Relaxed structures from a DFT study of C on O's site next to Ge on Zr's site in ZrO2 (P21/c)

They can include metastable forms and reference structures, such as a clean host or a free molecule. Learned potentials proposed many of the starting structures, and made any amorphous part.

A periodic cell (CGeO95Zr47, charge +4), relaxed in HSE06:
144
Lattice="-4.2653 -10.3944 -5.2491 4.2653 -10.3944 5.2491 -11.1837 5.1972 5.2491" pbc="T T T"
Zr -3.318 -10.138 -3.663
O -4.932 -9.043 -2.78
O -4.453 -11.734 -2.512
O -4.486 -6.514 -2.518
O -7.737 -9.503 -1.89
O -2.582 -4.13 -1.884
O -2.618 -14.752 -1.805
O -2.614 -9.49 -1.822
Zr -6.041 -10.6 -1.551
Zr -6.103 -5.475 -1.548
Zr -3.805 -13.221 -1.077
Zr -8.965 -8.042 -1.11
Zr -3.831 -7.983 -1.101
O -2.073 -17.416 -0.874
O -7.238 -12.075 -0.81
O -2.105 -12.129 -0.818
O -12.406 -6.916 -0.782
O -7.273 -6.921 -0.789
O -2.146 -6.82 -0.786
O -0.313 -9.093 -0.159
O -5.388 -14.352 -0.101
O -0.206 -14.323 -0.117
O -10.534 -9.14 -0.115
O -5.377 -9.134 -0.144
O -5.418 -3.968 -0.136
O -10.534 -3.922 -0.109
O -0.255 -3.899 -0.102
O -4.907 -11.661 0.105
O -10.072 -6.468 0.114
O -4.942 -6.457 0.115
O -3.016 -3.379 0.643
O -3.075 -13.888 0.806
O -8.186 -8.727 0.758
O -3.069 -8.637 0.792
O -8.191 -3.511 0.776
O -13.324 -3.429 0.841
Zr -1.362 -17.972 1.08
Zr -6.467 -12.753 1.093
Zr -1.391 -12.799 1.07
Zr -11.616 -7.597 1.098
Zr -6.503 -7.58 1.098
Zr -1.395 -7.503 1.088
Zr -11.607 -2.362 1.13
Zr -6.518 -2.379 1.108
Zr -1.281 -2.463 1.214
Zr 0.623 -10.137 1.371
Zr -4.288 -15.377 1.546
Zr 0.901 -15.363 1.521
Zr -9.389 -10.181 1.52
Zr -4.246 -10.161 1.498
Zr -9.396 -4.982 1.527
Zr -4.264 -4.957 1.516
Zr 0.923 -5.017 1.544
Zr -4.237 0.196 1.507
O -2.493 -0.906 1.725
O -2.568 -16.527 1.8
O -2.512 -11.232 1.784
O -12.848 -6.096 1.82
O -2.553 -6.019 1.821
O -7.694 -11.308 1.856
O -7.717 -6.137 1.883
O -7.694 -0.917 1.854
O -0.731 -14.296 2.496
O -5.842 -14.25 2.519
O -10.971 -9.09 2.51
O -5.813 -9.04 2.502
O -0.668 -9.007 2.508
O -10.961 -3.867 2.512
O -5.821 -3.852 2.492
O -0.666 -3.855 2.54
O -5.826 1.311 2.509
O -5.366 -16.938 2.74
O -10.506 -11.756 2.728
O -0.261 -11.761 2.714
O -5.341 -11.716 2.729
O -10.517 -6.55 2.73
O -5.344 -6.493 2.741
O -5.349 -1.33 2.73
O -0.249 -6.495 2.754
O -10.521 -1.327 2.761
C 2.443 -10.657 3.153
O -3.51 -14.715 3.399
O 1.517 -9.86 3.424
O -8.605 -9.453 3.395
O -3.5 -9.496 3.413
O -8.635 -4.276 3.409
O -3.47 -4.237 3.356
O -8.626 0.847 3.435
O -8.679 -14.739 3.459
Zr -6.923 -15.815 3.747
Zr -12.073 -10.623 3.708
Zr -6.893 -10.586 3.694
Zr -1.827 -10.613 3.722
Zr -12.098 -5.434 3.676
Zr -6.94 -5.398 3.727
Zr -1.818 -5.394 3.738
Zr -12.106 -0.185 3.72
Zr -6.91 -0.243 3.741
Zr 0.231 -13.298 4.097
Zr -4.704 -13.217 4.146
Zr -9.829 -8.019 4.141
Zr -4.675 -7.989 4.133
Zr -9.848 -2.81 4.145
Zr -4.686 -2.786 4.14
Zr -9.734 -13.111 4.162
Zr 0.377 -7.922 4.21
Zr -9.782 2.303 4.169
O -2.97 -12.116 4.443
O -8.086 -12.052 4.483
O -2.982 -6.889 4.462
O -8.142 -1.739 4.497
O -8.194 -6.786 4.601
O -11.254 -14.373 5.097
O -6.284 -9.088 5.139
O -1.126 -9.149 5.132
O -6.25 -3.929 5.135
O -0.627 -11.691 5.332
O -11.002 -6.445 5.324
O -11.037 3.928 5.301
O -10.968 -11.664 5.355
O -5.772 -11.633 5.366
O -5.797 -6.467 5.379
O -0.639 -6.503 5.36
O -10.966 -1.255 5.371
O -5.811 -1.279 5.367
O -9.054 -8.679 6.021
O -3.945 -8.691 6.044
O 1.227 -8.719 5.975
O -3.904 -3.485 6.018
O -9.121 -3.608 6.105
O -9.094 1.696 6.059
Zr -7.317 -7.663 6.3
Zr -7.383 -2.417 6.344
Zr -2.237 -7.611 6.373
Zr -5.05 -4.969 6.718
Zr -5.111 -10.195 6.779
O -8.576 -11.246 7.099
O -3.401 -6.089 7.083
O -8.573 -0.923 7.073
O -8.846 -6.221 7.389
O -6.667 -9.044 7.766
O -6.667 -3.929 7.788
O -6.196 -6.495 8.017
Ge -6.998 -5.29 9.122

A periodic cell (CGeO95Zr47, charge +2), relaxed in HSE06:
144
Lattice="-4.2653 -10.3944 -5.2491 4.2653 -10.3944 5.2491 -11.1837 5.1972 5.2491" pbc="T T T"
Zr -3.335 -10.263 -3.682
O -4.909 -9.063 -2.828
O -4.506 -6.515 -2.491
O -4.483 -11.738 -2.448
O -2.586 -14.651 -1.863
O -7.737 -9.491 -1.874
O -2.571 -4.248 -1.891
O -2.589 -9.503 -1.841
Zr -6.049 -10.604 -1.535
Zr -6.081 -5.428 -1.502
Zr -3.793 -13.216 -1.067
Zr -8.959 -8.023 -1.104
Zr -3.793 -8.017 -1.119
O -7.247 -12.079 -0.806
O -2.099 -12.087 -0.757
O -12.425 -6.889 -0.75
O -7.263 -6.898 -0.777
O -2.109 -6.88 -0.767
O -2.209 -17.143 -0.692
O -0.592 -19.449 -0.358
O -5.35 -9.127 -0.158
O -5.372 -14.327 -0.112
O -0.221 -14.328 -0.115
O -10.523 -9.135 -0.122
O -0.222 -9.139 -0.114
O -0.214 -3.96 -0.113
O -10.546 -3.941 -0.113
O -5.364 -3.928 -0.141
O -4.921 -11.657 0.142
O -10.07 -6.477 0.122
O -4.925 -6.457 0.123
O -13.502 -3.537 0.701
O -2.998 -3.448 0.673
O -3.037 -13.9 0.804
O -8.172 -8.719 0.754
O -3.016 -8.703 0.773
O -8.191 -3.502 0.777
Zr -1.399 -17.896 1.145
Zr -6.492 -12.77 1.088
Zr -1.344 -12.777 1.1
Zr -11.617 -7.593 1.106
Zr -6.487 -7.578 1.098
Zr -1.336 -7.574 1.103
Zr -11.687 -2.419 1.088
Zr -6.496 -2.373 1.094
Zr -1.277 -2.429 1.177
Zr 0.902 -15.393 1.508
Zr -9.393 -10.171 1.513
Zr -4.229 -10.174 1.515
Zr 0.904 -10.207 1.466
Zr -9.399 -4.984 1.52
Zr -4.235 -4.966 1.5
Zr 0.919 -4.998 1.536
Zr -4.245 0.218 1.517
Zr -4.282 -15.347 1.554
O -2.504 -0.896 1.745
O -7.707 -11.324 1.838
O -2.498 -11.276 1.849
O -7.698 -6.113 1.84
O -2.551 -6.091 1.831
O -7.699 -0.922 1.843
O -2.599 -16.491 1.898
O -12.846 -6.142 1.881
O -0.676 -14.261 2.508
O -5.834 -14.248 2.511
O -10.96 -9.054 2.506
O -5.795 -9.064 2.484
O -11.001 -3.885 2.491
O -5.807 -3.863 2.469
O -0.661 -3.861 2.52
O -5.822 1.329 2.509
O -0.499 -9.054 2.553
O -5.382 -16.921 2.749
O -10.514 -11.654 2.746
O -10.503 -6.532 2.747
O -5.351 -6.515 2.746
O -10.533 -1.371 2.738
O -5.355 -1.328 2.724
O -5.352 -11.718 2.752
O -0.154 -11.717 2.772
O -0.255 -6.493 2.765
O -3.458 -4.237 3.334
O -8.611 -14.683 3.387
O -3.499 -14.672 3.421
O -8.6 -9.465 3.364
O -3.443 -9.46 3.386
O -8.641 -4.294 3.39
O -8.619 0.891 3.387
O 1.932 -9.247 3.488
Zr -6.945 -15.825 3.731
Zr -12.092 -10.602 3.733
Zr -6.926 -10.619 3.699
Zr -1.77 -10.607 3.734
Zr -12.065 -5.426 3.733
Zr -6.933 -5.416 3.714
Zr -1.823 -5.39 3.728
Zr -12.071 -0.239 3.714
Zr -6.922 -0.227 3.716
C 2.984 -9.698 4.027
Zr 0.393 -13.274 4.106
Zr -9.809 -13.188 4.054
Zr -9.832 -8.036 4.129
Zr -4.677 -8.013 4.133
Zr -9.836 -2.827 4.144
Zr -4.694 -2.812 4.126
Zr -4.705 -13.206 4.161
Zr 0.373 -7.869 4.238
Zr -9.796 2.322 4.174
O -8.153 -12.103 4.44
O -2.984 -12.073 4.467
O -8.159 -6.871 4.487
O -3.008 -6.864 4.482
O -8.155 -1.688 4.461
O -6.253 -9.14 5.098
O -1.128 -9.118 5.136
O -6.251 -3.934 5.073
O -0.616 -11.665 5.346
O -10.99 -11.7 5.366
O -5.852 -11.681 5.377
O -10.946 -6.461 5.37
O -5.818 -6.477 5.395
O -0.694 -6.454 5.392
O -10.951 -1.29 5.38
O -5.798 -1.27 5.352
O -10.947 3.868 5.474
O -9.041 -8.79 5.964
O -3.938 -8.725 6.016
O 1.192 -8.668 6.025
O -9.043 -3.567 6.031
O -3.903 -3.546 5.981
O -9.039 1.64 6.026
Zr -7.354 -7.659 6.28
Zr -7.361 -2.368 6.329
Zr -2.273 -7.586 6.379
Zr -5.137 -10.211 6.762
Zr -5.147 -4.948 6.764
O -8.625 -11.365 7.103
O -3.49 -6.153 7.134
O -8.615 -0.961 7.135
O -8.7 -6.262 7.156
O -6.701 -9.135 7.726
O -6.565 -3.737 7.654
O -6.41 -6.638 8.064
Ge -8.069 -6.408 8.927

A periodic cell (CGeO95Zr47, charge -2), relaxed in HSE06:
144
Lattice="-4.2653 -10.3944 -5.2491 4.2653 -10.3944 5.2491 -11.1837 5.1972 5.2491" pbc="T T T"
O -5.108 -8.975 -2.657
O -4.441 -6.51 -2.516
O -4.626 -11.838 -2.348
O -2.698 -9.63 -2.07
O -2.582 -14.654 -1.859
O -7.812 -9.513 -1.816
O -2.6 -4.309 -1.829
Zr -6.041 -10.593 -1.535
Zr -6.033 -5.424 -1.534
Zr -3.837 -8.073 -1.181
Zr -3.829 -13.227 -1.087
Zr -8.945 -8.012 -1.104
O -2.088 -6.96 -0.852
O -2.183 -17.194 -0.76
O -2.106 -12.077 -0.789
O -12.329 -6.933 -0.807
O -7.243 -6.902 -0.781
O -7.282 -12.07 -0.747
O -0.398 -19.244 -0.326
O -5.387 -14.331 -0.118
O -0.237 -14.301 -0.125
O -10.5 -9.138 -0.124
O -5.379 -9.132 -0.082
O -0.229 -9.139 -0.144
O -10.531 -3.94 -0.115
O -5.387 -3.929 -0.129
O -0.214 -3.926 -0.105
O -10.029 -6.466 0.132
O -4.905 -6.475 0.096
O -4.935 -11.663 0.191
O -3.004 -8.793 0.668
O -3.042 -13.896 0.806
O -8.188 -8.697 0.807
O -13.388 -3.585 0.752
O -8.201 -3.496 0.798
O -3.044 -3.508 0.77
Zr -1.311 -18.012 1.101
Zr -6.494 -12.775 1.107
Zr -1.339 -12.774 1.107
Zr -11.578 -7.637 1.074
Zr -6.477 -7.578 1.097
Zr -1.361 -7.594 1.066
Zr -11.661 -2.383 1.107
Zr -6.49 -2.373 1.098
Zr -1.274 -2.278 1.139
Ge -14.135 -5.118 1.412
Zr -4.233 -15.384 1.534
Zr 0.892 -15.37 1.522
Zr -9.381 -10.192 1.532
Zr -4.255 -10.18 1.531
Zr 0.913 -10.176 1.549
Zr -9.401 -4.981 1.529
Zr -4.236 -4.959 1.494
Zr 0.9 -4.96 1.52
Zr -4.257 0.233 1.528
O -12.643 -6.057 1.798
O -7.689 -6.09 1.832
O -2.566 -6.137 1.815
O -7.712 -0.901 1.837
O -2.538 -16.482 1.857
O -7.705 -11.321 1.88
O -2.558 -11.316 1.855
O -2.601 -0.886 1.858
O -5.806 -14.257 2.508
O -0.661 -14.251 2.503
O -10.936 -9.073 2.503
O -5.826 -9.067 2.519
O -0.702 -9.065 2.477
O -10.972 -3.859 2.508
O -5.815 -3.866 2.485
O -0.658 -3.914 2.505
O -5.847 1.345 2.494
O -5.353 -16.924 2.746
O -10.524 -11.729 2.74
O -5.364 -6.539 2.733
O -0.226 -6.54 2.734
O -5.39 -1.336 2.742
O -5.372 -11.727 2.787
O -0.218 -11.725 2.752
O -10.476 -6.537 2.788
O -10.521 -1.334 2.754
O -8.62 -14.686 3.383
O -3.486 -14.694 3.431
O -8.631 -9.509 3.431
O -3.473 -9.468 3.384
O 1.612 -9.482 3.42
O -8.637 -4.296 3.412
O -3.48 -4.291 3.387
O -8.645 0.904 3.414
Zr -6.933 -15.811 3.718
Zr -12.1 -10.618 3.737
Zr -1.777 -10.611 3.719
Zr -12.058 -5.434 3.743
Zr -6.924 -5.417 3.712
Zr -1.778 -5.416 3.703
Zr -12.078 -0.209 3.733
Zr -6.961 -0.201 3.711
Zr -6.938 -10.632 3.763
Zr -9.885 -13.23 4.125
Zr -4.7 -8.017 4.15
Zr -9.843 -2.816 4.148
Zr -4.68 -2.808 4.14
Zr -4.692 -13.217 4.161
Zr 0.502 -13.203 4.172
Zr -9.826 -8.024 4.163
Zr 0.455 -7.998 4.15
Zr -9.885 2.497 4.224
O -8.155 -12.105 4.501
O -3.002 -12.078 4.472
O 2.183 -12.084 4.458
O -8.126 -6.896 4.463
O -3.001 -6.888 4.453
O -8.145 -1.697 4.461
O -6.264 -9.134 5.142
O -1.132 -9.121 5.113
O -6.256 -3.93 5.097
O -5.826 -11.67 5.402
O -0.665 -11.651 5.37
O -10.944 -11.604 5.364
O -10.955 -6.461 5.384
O -5.8 -6.463 5.351
O -0.68 -6.449 5.37
O -10.971 -1.268 5.37
O -5.812 -1.266 5.375
C -10.848 4.16 5.489
O -9.082 -8.689 6.048
O -3.933 -8.697 6.024
O 1.179 -8.664 6.049
O -9.086 -3.495 6.031
O -3.923 -3.512 6.014
O -9.014 1.672 6.042
Zr -2.23 -7.573 6.339
Zr -7.375 -2.374 6.342
Zr -7.379 -7.557 6.371
Zr -5.146 -10.149 6.812
Zr -5.129 -4.984 6.755
O -8.578 -11.299 7.081
O -8.592 -6.097 7.089
O -3.418 -6.096 7.079
O -8.59 -0.92 7.1
O -6.671 -3.866 7.692
O -6.733 -9.053 7.767
O -6.245 -6.526 7.95
Zr -7.778 -5.362 9.035

A periodic cell (CGeO95Zr47, charge +4), relaxed in DD-r2SCAN (20.6% exact exchange):
144
Lattice="-4.2734 -10.3983 -5.2344 4.2734 -10.3983 5.2344 -11.1317 5.1992 5.2344" pbc="T T T"
Zr -3.325 -10.145 -3.65
O -4.935 -9.043 -2.763
O -4.441 -11.737 -2.509
O -4.472 -6.516 -2.514
O -7.738 -9.528 -1.861
O -2.588 -4.144 -1.861
O -2.637 -14.783 -1.773
O -2.631 -9.517 -1.792
Zr -6.028 -10.597 -1.542
Zr -6.088 -5.47 -1.542
Zr -3.799 -13.219 -1.073
Zr -8.946 -8.038 -1.104
Zr -3.823 -7.98 -1.095
O -2.047 -17.451 -0.894
O -2.082 -12.159 -0.836
O -7.201 -12.104 -0.825
O -12.352 -6.947 -0.802
O -7.234 -6.947 -0.806
O -2.125 -6.844 -0.8
O -5.38 -14.358 -0.092
O -0.214 -14.329 -0.108
O -10.512 -9.145 -0.106
O -5.367 -9.137 -0.134
O -0.317 -9.097 -0.146
O -5.407 -3.967 -0.127
O -10.513 -3.926 -0.1
O -0.262 -3.899 -0.097
O -4.884 -11.66 0.1
O -10.036 -6.467 0.111
O -4.919 -6.453 0.112
O -3.014 -3.367 0.66
O -3.084 -13.862 0.83
O -8.177 -8.704 0.779
O -3.075 -8.613 0.816
O -8.182 -3.488 0.795
O -13.305 -3.402 0.864
Zr -1.347 -17.985 1.077
Zr -6.442 -12.761 1.094
Zr -1.38 -12.808 1.071
Zr -11.578 -7.604 1.099
Zr -6.477 -7.586 1.097
Zr -1.384 -7.51 1.089
Zr -11.569 -2.368 1.128
Zr -6.494 -2.383 1.109
Zr -1.271 -2.462 1.213
Zr 0.627 -10.148 1.378
Zr -4.269 -15.388 1.542
Zr 0.904 -15.371 1.518
Zr -9.357 -10.189 1.519
Zr -4.227 -10.169 1.496
Zr -9.366 -4.988 1.525
Zr -4.245 -4.963 1.516
Zr 0.925 -5.02 1.542
Zr -4.22 0.192 1.507
O -2.465 -0.885 1.706
O -2.533 -16.506 1.773
O -7.645 -11.283 1.832
O -2.474 -11.205 1.757
O -12.783 -6.068 1.794
O -2.517 -5.995 1.799
O -7.647 -0.891 1.83
O -7.672 -6.116 1.861
O -5.823 -14.252 2.521
O -0.724 -14.297 2.498
O -10.938 -9.09 2.512
O -5.792 -9.04 2.503
O -0.66 -9.011 2.512
O -10.929 -3.865 2.514
O -0.66 -3.852 2.541
O -5.801 -3.85 2.494
O -5.806 1.315 2.51
O -5.333 -16.946 2.729
O -10.457 -11.763 2.718
O -0.245 -11.767 2.706
O -5.306 -11.721 2.717
O -10.469 -6.553 2.721
O -5.311 -6.497 2.731
O -0.227 -6.502 2.742
O -10.473 -1.329 2.749
O -5.317 -1.332 2.722
C 2.448 -10.662 3.164
O -3.504 -14.744 3.412
O 1.517 -9.876 3.441
O -8.583 -9.478 3.41
O -3.497 -9.526 3.429
O -8.613 -4.294 3.417
O -3.466 -4.265 3.375
O -8.672 -14.78 3.484
O -8.61 0.821 3.452
Zr -6.888 -15.815 3.74
Zr -12.024 -10.621 3.701
Zr -6.857 -10.584 3.689
Zr -1.806 -10.611 3.717
Zr -12.048 -5.429 3.67
Zr -6.904 -5.392 3.718
Zr -1.793 -5.393 3.732
Zr -12.053 -0.179 3.711
Zr -6.876 -0.237 3.735
Zr 0.247 -13.295 4.091
Zr -4.675 -13.216 4.136
Zr -9.788 -8.015 4.134
Zr -4.648 -7.988 4.126
Zr -9.805 -2.806 4.136
Zr -4.657 -2.781 4.133
Zr -9.696 -13.111 4.155
Zr 0.401 -7.926 4.195
Zr -9.74 2.312 4.158
O -8.024 -12.089 4.446
O -2.925 -12.146 4.41
O -2.937 -6.916 4.431
O -8.086 -1.761 4.471
O -8.143 -6.798 4.58
O -11.215 -14.38 5.092
O -1.106 -9.152 5.125
O -6.253 -9.093 5.133
O -6.219 -3.931 5.13
O -10.907 -11.663 5.335
O -0.601 -11.689 5.318
O -5.728 -11.634 5.347
O -0.608 -6.5 5.341
O -10.943 -6.445 5.309
O -10.971 3.937 5.281
O -5.755 -6.466 5.363
O -10.904 -1.251 5.354
O -5.767 -1.276 5.351
O -9.023 -8.657 6.026
O 1.232 -8.698 5.983
O -3.891 -3.456 6.033
O -3.927 -8.667 6.053
O -9.078 -3.597 6.111
O -9.068 1.729 6.068
Zr -7.277 -7.661 6.294
Zr -7.336 -2.422 6.333
Zr -2.203 -7.616 6.357
Zr -5.012 -4.974 6.702
Zr -5.073 -10.2 6.761
O -3.345 -6.062 7.043
O -8.504 -0.896 7.035
O -8.505 -11.226 7.06
O -8.787 -6.217 7.38
O -6.624 -9.042 7.752
O -6.628 -3.931 7.779
O -6.154 -6.493 7.993
Ge -6.937 -5.285 9.101

A periodic cell (CGeO95Zr47, charge +2), relaxed in DD-r2SCAN (20.6% exact exchange):
144
Lattice="-4.2734 -10.3983 -5.2344 4.2734 -10.3983 5.2344 -11.1317 5.1992 5.2344" pbc="T T T"
Zr -3.347 -10.265 -3.677
O -4.917 -9.063 -2.809
O -4.495 -6.515 -2.485
O -4.474 -11.742 -2.448
O -2.585 -4.263 -1.866
O -2.604 -14.675 -1.836
O -7.741 -9.516 -1.844
O -2.609 -9.524 -1.817
Zr -6.038 -10.602 -1.526
Zr -6.069 -5.421 -1.493
Zr -3.79 -13.213 -1.061
Zr -8.941 -8.017 -1.098
Zr -3.79 -8.012 -1.112
O -7.215 -12.105 -0.818
O -2.081 -12.11 -0.771
O -12.376 -6.913 -0.767
O -7.226 -6.924 -0.795
O -2.092 -6.902 -0.78
O -2.191 -17.17 -0.703
O -0.596 -19.469 -0.338
O -5.366 -14.331 -0.103
O -0.231 -14.334 -0.105
O -10.502 -9.138 -0.113
O -5.345 -9.129 -0.147
O -0.232 -9.142 -0.104
O -0.224 -3.961 -0.104
O -10.525 -3.942 -0.104
O -5.356 -3.927 -0.129
O -4.902 -11.657 0.137
O -10.035 -6.474 0.119
O -4.903 -6.454 0.121
O -13.474 -3.513 0.722
O -2.998 -3.432 0.689
O -3.044 -13.878 0.825
O -8.165 -8.695 0.776
O -3.023 -8.682 0.793
O -8.184 -3.477 0.799
Zr -1.391 -17.904 1.148
Zr -6.473 -12.779 1.089
Zr -1.336 -12.783 1.1
Zr -11.581 -7.597 1.106
Zr -6.464 -7.584 1.097
Zr -1.327 -7.581 1.104
Zr -11.651 -2.421 1.088
Zr -6.473 -2.376 1.095
Zr -1.269 -2.43 1.176
Zr 0.901 -15.401 1.508
Zr -9.364 -10.177 1.512
Zr -4.215 -10.181 1.514
Zr 0.906 -10.211 1.467
Zr -9.369 -4.987 1.518
Zr -4.219 -4.971 1.5
Zr 0.917 -5.002 1.535
Zr -4.23 0.215 1.518
Zr -4.268 -15.355 1.554
O -2.479 -0.876 1.729
O -7.664 -11.302 1.817
O -2.467 -11.253 1.826
O -7.653 -6.089 1.816
O -2.521 -6.069 1.811
O -7.653 -0.894 1.819
O -2.567 -16.468 1.877
O -12.79 -6.116 1.856
O -0.673 -14.261 2.512
O -5.818 -14.25 2.514
O -10.93 -9.053 2.508
O -5.778 -9.063 2.486
O -10.968 -3.879 2.494
O -5.79 -3.86 2.473
O -0.659 -3.858 2.523
O -5.804 1.334 2.51
O -0.496 -9.056 2.555
O -5.351 -16.927 2.74
O -10.468 -11.658 2.737
O -5.32 -11.723 2.74
O -10.46 -6.533 2.736
O -5.318 -6.516 2.735
O -10.487 -1.368 2.728
O -5.324 -1.33 2.717
O -0.135 -11.72 2.762
O -0.237 -6.497 2.756
O -3.453 -4.259 3.348
O -8.599 -14.711 3.406
O -3.497 -14.7 3.438
O -8.58 -9.487 3.377
O -3.439 -9.485 3.4
O -8.621 -4.314 3.401
O -8.601 0.869 3.401
O 1.933 -9.266 3.501
Zr -6.912 -15.821 3.724
Zr -12.043 -10.599 3.724
Zr -6.894 -10.617 3.691
Zr -1.751 -10.603 3.727
Zr -12.02 -5.419 3.725
Zr -6.898 -5.409 3.706
Zr -1.801 -5.386 3.723
Zr -12.023 -0.232 3.708
Zr -6.887 -0.22 3.71
C 2.989 -9.711 4.032
Zr 0.406 -13.269 4.101
Zr -9.775 -13.187 4.051
Zr -9.794 -8.03 4.121
Zr -4.651 -8.009 4.124
Zr -9.795 -2.821 4.134
Zr -4.668 -2.808 4.123
Zr -4.679 -13.202 4.153
Zr 0.389 -7.87 4.226
Zr -9.754 2.33 4.166
O -8.1 -12.126 4.412
O -2.942 -12.1 4.436
O -8.1 -1.709 4.432
O -8.106 -6.889 4.459
O -2.965 -6.888 4.453
O -6.223 -9.145 5.091
O -1.111 -9.121 5.13
O -6.225 -3.937 5.074
O -10.933 -11.702 5.349
O -0.588 -11.664 5.33
O -5.755 -1.266 5.337
O -5.809 -11.682 5.359
O -10.887 -6.46 5.353
O -5.775 -6.476 5.376
O -0.666 -6.449 5.377
O -10.893 -1.286 5.363
O -10.89 3.871 5.447
O -9.01 -8.767 5.968
O -3.923 -8.703 6.022
O 1.196 -8.65 6.033
O -9.009 -3.548 6.032
O -3.89 -3.525 5.991
O -9.009 1.666 6.03
Zr -7.309 -7.664 6.263
Zr -7.317 -2.372 6.315
Zr -2.242 -7.59 6.365
Zr -5.099 -10.217 6.746
Zr -5.12 -4.956 6.759
O -8.56 -11.346 7.069
O -8.63 -6.241 7.134
O -3.44 -6.129 7.099
O -8.551 -0.939 7.1
O -6.536 -3.736 7.65
O -6.659 -9.128 7.714
O -6.352 -6.63 8.037
Ge -8.005 -6.406 8.896

A periodic cell (CGeO95Zr47, charge -2), relaxed in DD-r2SCAN (20.6% exact exchange):
144
Lattice="-4.2734 -10.3983 -5.2344 4.2734 -10.3983 5.2344 -11.1317 5.1992 5.2344" pbc="T T T"
O -5.106 -8.977 -2.65
O -4.431 -6.516 -2.515
O -4.614 -11.844 -2.346
O -2.71 -9.652 -2.058
O -2.596 -14.679 -1.836
O -7.81 -9.539 -1.791
O -2.616 -4.336 -1.803
Zr -6.025 -10.592 -1.532
Zr -6.019 -5.419 -1.528
Zr -3.828 -8.071 -1.18
Zr -3.823 -13.226 -1.083
Zr -8.923 -8.011 -1.102
O -2.067 -6.985 -0.871
O -2.167 -17.216 -0.776
O -7.247 -12.094 -0.763
O -2.089 -12.099 -0.805
O -12.278 -6.959 -0.827
O -7.207 -6.927 -0.799
O -0.405 -19.25 -0.321
O -5.379 -14.338 -0.111
O -0.243 -14.309 -0.118
O -10.475 -9.144 -0.116
O -5.368 -9.138 -0.078
O -0.234 -9.146 -0.137
O -10.508 -3.943 -0.108
O -5.378 -3.932 -0.122
O -0.218 -3.928 -0.098
O -9.992 -6.465 0.125
O -4.88 -6.476 0.09
O -4.912 -11.665 0.185
O -3.004 -8.778 0.681
O -3.045 -13.878 0.823
O -8.177 -8.676 0.825
O -13.366 -3.572 0.77
O -8.192 -3.472 0.818
O -3.046 -3.485 0.787
Zr -1.305 -18.019 1.098
Zr -6.469 -12.784 1.104
Zr -1.328 -12.783 1.105
Zr -11.54 -7.641 1.073
Zr -6.451 -7.585 1.093
Zr -1.348 -7.602 1.063
Zr -11.623 -2.389 1.105
Zr -6.465 -2.378 1.096
Zr -1.262 -2.282 1.136
Ge -14.085 -5.117 1.408
Zr -4.217 -15.393 1.53
Zr 0.896 -15.38 1.517
Zr -9.349 -10.2 1.528
Zr -4.239 -10.189 1.527
Zr 0.916 -10.185 1.543
Zr -9.369 -4.987 1.525
Zr -4.218 -4.965 1.49
Zr 0.903 -4.967 1.516
Zr -4.24 0.229 1.525
O -2.507 -16.463 1.833
O -2.526 -11.298 1.832
O -7.642 -6.068 1.805
O -2.535 -6.118 1.791
O -12.582 -6.03 1.768
O -7.664 -0.875 1.811
O -2.573 -0.868 1.836
O -7.658 -11.3 1.856
O -5.786 -14.26 2.508
O -0.656 -14.254 2.503
O -10.902 -9.073 2.503
O -5.806 -9.068 2.518
O -0.696 -9.065 2.477
O -10.937 -3.856 2.508
O -5.796 -3.865 2.485
O -0.652 -3.913 2.503
O -5.827 1.348 2.495
O -5.319 -16.932 2.732
O -10.475 -11.736 2.726
O -0.197 -11.73 2.738
O -5.329 -6.543 2.718
O -0.206 -6.543 2.719
O -10.473 -1.336 2.74
O -5.356 -1.338 2.729
O -5.338 -11.733 2.774
O -10.43 -6.541 2.772
O -8.594 -14.71 3.391
O -3.479 -14.722 3.444
O -8.611 -9.536 3.443
O -3.466 -9.493 3.395
O 1.605 -9.509 3.432
O -8.616 -4.324 3.424
O -3.472 -4.314 3.396
O -8.625 0.88 3.428
Zr -6.896 -15.812 3.708
Zr -12.047 -10.616 3.725
Zr -1.755 -10.61 3.709
Zr -12.009 -5.43 3.729
Zr -6.888 -5.413 3.701
Zr -1.756 -5.413 3.693
Zr -12.027 -0.202 3.724
Zr -6.924 -0.196 3.703
Zr -6.902 -10.63 3.753
Zr -9.84 -13.23 4.115
Zr -4.671 -8.014 4.139
Zr 0.469 -7.996 4.139
Zr -9.8 -2.812 4.136
Zr -4.651 -2.803 4.128
Zr -4.663 -13.216 4.151
Zr 0.518 -13.202 4.161
Zr -9.783 -8.02 4.152
Zr -9.838 2.504 4.21
O -2.959 -12.105 4.441
O 2.215 -12.113 4.423
O -8.067 -6.924 4.428
O -2.958 -6.913 4.421
O -8.084 -1.724 4.426
O -8.099 -12.13 4.472
O -6.233 -9.139 5.134
O -1.116 -9.126 5.106
O -6.225 -3.933 5.089
O -0.633 -11.653 5.348
O -10.884 -11.606 5.341
O -5.754 -6.461 5.33
O -0.649 -6.448 5.349
O -10.91 -1.267 5.348
O -5.781 -11.672 5.382
O -10.895 -6.462 5.362
O -5.766 -1.263 5.354
C -10.787 4.171 5.473
O -3.915 -8.674 6.03
O -9.054 -3.47 6.035
O -3.905 -3.488 6.017
O -8.978 1.696 6.047
O -9.049 -8.666 6.052
O 1.182 -8.643 6.053
Zr -2.196 -7.58 6.322
Zr -7.327 -2.381 6.323
Zr -7.33 -7.564 6.353
Zr -5.088 -4.989 6.736
Zr -5.106 -10.158 6.793
O -8.51 -11.28 7.041
O -8.519 -6.073 7.046
O -3.362 -6.072 7.039
O -8.519 -0.896 7.058
O -6.627 -3.866 7.676
O -6.691 -9.053 7.751
O -6.186 -6.53 7.922
Zr -7.718 -5.357 9.01
